Computed values

formula; symmetry; system; theory; result
SnTe2; P-3m1; -; optB86b-vdW; volume per atom 31.1 Å³/atom
monoclinic Ca₄Al₂Si₂O₁₁; C2; (110)-oriented surface; r2SCAN meta-GGA; specific surface energy 1.40 J m-2